With PBEsol, we obtain for As2 Mg1 O7 Zn1 [C2/m] (ordering with C2 symmetry, 67% of pairs unlike) (remark: doubtful: the cells may differ in a second way, such as a distortion that only some of them made, so their differences needn't come from the stated change) a volume of 11.8 Å³ per atom.